{"formula": "tetragonal TiHf4N4", "sg": "I4/m", "xc": "G₀W₀@r²SCAN", "lifetime of electrons at 2 eV by G0W0 [fs]": 5.9, "inelastic mean free path of electrons at 2 eV by G0W0 [nm]": 2.5, "inelastic mean free path of electrons at 5 eV by G0W0 [nm]": 0.6, "lifetime of holes at 2 eV by G0W0 [fs]": 4.4, "inelastic mean free path of holes at 2 eV by G0W0 [nm]": 1.5}